DFT (r2SCAN) predicts that hexagonal Tc₂Ru₂C [P6₃/mmc] has a total magnetic moment per atom of 0.00 μ_B/atom.